Calculated properties

CuNiFe4O8 in C2/m, No. 12 by r2SCAN+U -> nearest neighbours (Fe–O) 1.87 Å, nearest neighbours (Cu–O) 1.97 Å, nearest neighbours (Ni–O) 2.06 Å
Ba2MgZrSe5 in Cmc21, No. 36 by r2SCAN+rVV10 -> electron mass (along a) 0.24 m_e, electron mass (along c) 1.2 m_e, electron mass (along b) 8.0 m_e